Computed values

| compound | case | theory | remark | result |
|---|---|---|---|---|
| amorphous In-Ga-Zn oxide (In:Ga:Zn = 2:1:2) | Zn atom (bonded to 4 O; 3.79 Å from the defect) at an O vacancy holding one H (charge -1; as H on metal; the missing O was bonded to 2 In and 2 Zn; nearest metals Zn at 2.0 Å, In at 2.1 Å, In at 2.3 Å, Zn at 2.4 Å and Ga at 2.7 Å) | r2SCAN meta-GGA | such values missed their lab check; a learned potential made the glass; it may ionize in a larger cell; metals trap two of the electrons, and in HSE06 such forms are almost never as stable as charge +1 | ⁶⁷Zn NQCC (C_Q) 14.7 MHz; quadrupolar asymmetry 0.45 |
| InGaZnO4 (amorphous) | Zn atom (bonded to 4 O; 1.66 Å from the defect) at an O vacancy (charge 0; the missing O was bonded to 1 In and 3 Zn; nearest metals Zn at 1.7 Å, Zn at 1.9 Å, In at 2.0 Å, Zn at 2.5 Å and Ga at 3.5 Å) | LAK on r²SCAN geometries | such values missed their lab check; a learned potential made the glass; it may ionize in a larger cell | ⁶⁷Zn NQCC (C_Q) -16.9 MHz |
| gallium zinc oxide (amorphous, 1 Ga per 2 Zn) | Zn atom (bonded to 4 O; 2.69 Å from the defect) at interstitial H (charge +1; as a hydroxyl; nearest metals Zn at 2.5 Å, Zn at 2.7 Å, Zn at 2.8 Å, Ga at 2.8 Å and Ga at 3.1 Å) | LAK on r²SCAN geometries | such values missed their lab check; a learned potential made the glass; includes a lasting rearrangement of the glass | ⁶⁷Zn NQCC (C_Q) 15.2 MHz |
| indium zinc oxide (amorphous, 1 In per 3 Zn) | Zn atom (bonded to 4 O; 2.56 Å from the defect) at interstitial H (charge -1; as a hydroxyl; nearest metals Zn at 2.4 Å, In at 2.5 Å, Zn at 2.6 Å, In at 2.6 Å and Zn at 2.8 Å) | r2SCAN meta-GGA | such values missed their lab check; a learned potential made the glass; metals trap two of the electrons, and in HSE06 such forms are almost never as stable as charge +1; includes a lasting rearrangement of the glass | ⁶⁷Zn NQCC (C_Q) 14.7 MHz; quadrupolar asymmetry 0.49 |
| amorphous indium gallium zinc oxide with an atomic ratio of In:Ga:Zn = 1:1:2 | Zn atom (bonded to 3 O at 1.82 to 2.04 Å), no defects, quench #4 | r2SCAN meta-GGA | such values missed their lab check; a learned potential made the glass | ⁶⁷Zn NQCC (C_Q) 47.6 MHz; quadrupolar asymmetry 0.84 |
| amorphous indium gallium zinc oxide with an atomic ratio of In:Ga:Zn = 3:1:2 | Zn atom (bonded to 5 O; 2.47 Å from the defect) at an O vacancy holding two H (charge 0; as two H on metals; the missing O was bonded to 2 In and 1 Ga; nearest metals In at 1.8 Å, Ga at 2.1 Å, In at 2.4 Å, Ga at 3.1 Å and Zn at 3.4 Å) | LAK on r²SCAN geometries | such values missed their lab check; a learned potential made the glass; includes a lasting rearrangement of the glass | ⁶⁷Zn NQCC (C_Q) -30.1 MHz |
| amorphous indium gallium zinc oxide with an atomic ratio of In:Ga:Zn = 2:1:3 | Zn atom (bonded to 5 O; 3.33 Å from the defect) at an O vacancy holding one H (charge -1; as H on metal; the missing O was bonded to 1 In, 1 Ga and 2 Zn; nearest metals In at 1.9 Å, Ga at 1.9 Å, Zn at 2.4 Å, Zn at 2.4 Å and Zn at 3.4 Å) | LAK on r²SCAN geometries | such values missed their lab check; a learned potential made the glass; it may ionize in a larger cell; metals trap two of the electrons, and in HSE06 such forms are almost never as stable as charge +1 | ⁶⁷Zn NQCC (C_Q) 36.5 MHz |
| amorphous indium gallium zinc oxide with an atomic ratio of In:Ga:Zn = 2:2:1 | Zn atom (bonded to 5 O at 1.89 to 2.22 Å), no defects, quench #6 | HSE06 on r²SCAN geometries | such values missed their lab check; a learned potential made the glass; the sign means little, as η is near 1 | ⁶⁷Zn NQCC (C_Q) -32.7 MHz |
| amorphous indium gallium zinc oxide with an atomic ratio of In:Ga:Zn = 1:1:4 | Zn atom (bonded to 4 O; 1.74 Å from the defect) at an O vacancy (charge +2; the missing O was bonded to 1 In, 1 Ga and 2 Zn; nearest metals Zn at 1.7 Å, Zn at 2.1 Å, Ga at 2.3 Å, In at 2.7 Å and Zn at 3.1 Å) | HSE06 on r²SCAN geometries | such values missed their lab check; a learned potential made the glass | ⁶⁷Zn NQCC (C_Q) 17.9 MHz |
| amorphous In-Ga-Zn oxide (In:Ga:Zn = 5:1:3) | Zn atom (bonded to 5 O at 2.01 to 2.21 Å), defect-free, quenched sample 1 | LAK on r²SCAN geometries | such values missed their lab check; a learned potential made the glass | ⁶⁷Zn NQCC (C_Q) 14.0 MHz |
| amorphous In-Ga-Zn oxide (In:Ga:Zn = 1:2:1) | Zn atom (bonded to 4 O at 1.92 to 2.08 Å), defect-free, quenched sample 4 | HSE06 on r²SCAN geometries | such values missed their lab check; a learned potential made the glass | ⁶⁷Zn NQCC (C_Q) -16.4 MHz |
| amorphous In-Ga-Zn oxide (In:Ga:Zn = 4:2:3) | Zn atom (bonded to 4 O; 2.85 Å from the defect) at an O vacancy (charge 0; the missing O was bonded to 3 In; nearest metals In at 1.5 Å, In at 2.1 Å, In at 2.5 Å, Zn at 2.8 Å and Zn at 3.3 Å) | r2SCAN meta-GGA | such values missed their lab check; a learned potential made the glass; the sign means little, as η is near 1 | ⁶⁷Zn NQCC (C_Q) -14.9 MHz; quadrupolar asymmetry 0.92 |
| gallium zinc oxide (amorphous, 1 Ga per 5 Zn) | Zn atom (bonded to 3 O and 1 H; to 4 O without the defect; 1.83 Å from the defect) at an O vacancy holding one H (charge +1; as H on metal; the missing O was bonded to 4 Zn; nearest metals Zn at 1.8 Å, Zn at 1.9 Å, Zn at 1.9 Å, Zn at 2.7 Å and Ga at 3.8 Å) | HSE06 on r²SCAN geometries | such values missed their lab check; a learned potential made the glass | ⁶⁷Zn NQCC (C_Q) -21.7 MHz |
| amorphous indium gallium zinc oxide with an atomic ratio of In:Ga:Zn = 2:1:1 | Zn atom (bonded to 4 O at 1.90 to 2.08 Å), no defects, quench #3 | LAK on r²SCAN geometries | such values missed their lab check; a learned potential made the glass | ⁶⁷Zn NQCC (C_Q) -24.6 MHz |
| amorphous In-Ga-Zn oxide (In:Ga:Zn = 1:3:6) | Zn atom (neighbours O at 1.89, 1.90 and 1.98 Å; nearest metal Ga at 2.71 Å; 2.4 Å from the defect) at an O vacancy (charge +2; the missing O was bonded to 1 Ga and 3 Zn; nearest metals Zn at 1.9 Å, Zn at 2.4 Å, Ga at 2.8 Å, Zn at 3.0 Å and Zn at 3.1 Å) | LAK on r²SCAN geometries | such values missed their lab check; a learned potential made the glass | ⁶⁷Zn NQCC (C_Q) 48.3 MHz; quadrupolar asymmetry 0.43 |
| indium zinc oxide (amorphous, 1 In per 1 Zn) | Zn atom (bonded to 4 O at 1.92 to 2.03 Å) (the higher in coupling of 2 such), no defects, quench #3 | LAK on r²SCAN geometries | such values missed their lab check; a learned potential made the glass | ⁶⁷Zn NQCC (C_Q) 20.6 MHz |